Simulation summary

We ran DFT-r2SCAN on monoclinic Nb$_{2}$VMo$_{2}$ReAl$_{2}$ (C2) (wavelength: 633, thickness: 10) and found that its minimum ħω_p over polarizations is 2.55 eV, its second-largest principal plasma energy ħω_p as a fraction of the largest is 0.98, its optical reflectance for 633 nm light is 57 %, its negative of the ratio of the real to the imaginary part of the permittivity at 633 nm is 0.00, its lightness L* is 79 and its a* (redness/greenness) is 1.
We ran DFT-HSE06 on cubic ordered Ga$_{0.75}$Al$_{0.25}$P (P$\bar{4}$3m) and found that its calculated E$_{gap}$ is 2.3 eV.
When monoclinic Cs$_{2}$Mo$_{2}$O$_{7}$ (dicesium dimolybdate) (Cc) (temperature: 300) is calculated with Boltzmann equation in r2SCAN+U, the mean phonon Γ/ω at 300 K (r2SCAN+U BTE) is 32.2 %.
We ran DFT-r2SCAN on Mg2B2N (R-3m) and found that its theoretical density is 2.78 g/cm3, its signed distance to the hull of all other phases (positive above) is 285 meV atom⁻¹, its atomisation energy per atom is 4.44 eV atom⁻¹ and its total DOS at the Fermi energy is 0.31 per eV per atom.
We ran DFT-HSE06 on orthorhombic ScSbO$_{4}$ (Cmmm) (temperature: 300) and found that its c-axis lattice thermal conductivity at 300 K from the Boltzmann transport equation with HSE06 is 52.86 W/m-K.
We ran DFT-HSE06 on monoclinic Al$_{2}$TiO$_{5}$ (dialuminium titanium pentaoxide) (C2/c) and found that its calculated E$_{gap}$ is 4.2 eV.
When tetragonal LaAcAl$_{2}$O$_{6}$ (P4/mmm) (temperature: 300) is calculated with DFT-HSE06, the c-axis lattice thermal conductivity at 300 K from the Boltzmann transport equation with HSE06 is 11.01 W/m-K.
When tetragonal Sr$_{3}$PdH$_{4}$O (P4/mmm) is calculated with r2SCAN+rVV10, the shear modulus is 29 GPa and the elastic modulus is 75 GPa.
When In3SnSe4 (Pm-3m) is calculated with DFT-r2SCAN, the V/N is 26 Å^3/atom.
When tetragonal Sc$_{5}$GeTe$_{4}$ (I4/m) is calculated with DFT-r2SCAN, the theoretical density is 5.42 g/cm3, the signed distance to the hull of all other phases (positive above) is 26 meV atom⁻¹, the atomisation energy per atom is 4.58 eV atom⁻¹ and the total DOS at the Fermi energy is 0.64 per eV per atom.
We ran DFT-r2SCAN on trigonal Pt$_{2}$ZnGa$_{2}$ (P$\bar{3}$m1) and found that its ΔE$_{f}$ is -0.6 eV atom⁻¹.
We ran DFT-HSE06 on orthorhombic AgCoPtO$_{4}$ (Imma) and found that its highest zone-centre vibrational wavenumber from HSE06, excluding the LO shift is 684 cm^-1, its integrated molar absorption coefficient of the strongest IR line at the HSE06 level is 1156 km/mol per formula unit, its volume-normalised total infrared band strength at the HSE06 level is 43.71 km/mol per Å³, its fraction of the total IR intensity in the strongest line (HSE06) is 33 % and its ν (strongest IR line, HSE06) is 551 cm^-1.